First-principles data

tetragonal In₃AgAs₂Se₂ [#115] by DFT-r2SCAN → magnetization M 0.00 μB/atom
tetragonal RuNb₈ [#139] by DFT-r2SCAN → r2SCAN pairing gap variation over the Fermi surface, with spin-orbit correction if any 42 %, intrinsic London penetration depth from r²SCAN, with any correction for spin-orbit coupling 41 nm, r2SCAN superconducting coherence length in the clean limit, including any spin-orbit correction 83 nm, λ_ep⟨(ħω)²⟩ in r²SCAN, including any correction for spin–orbit coupling 266 meV², logarithmic average phonon frequency ω_log in r2SCAN, including any spin-orbit correction 16.5 meV, B_c(0 K) 73 mT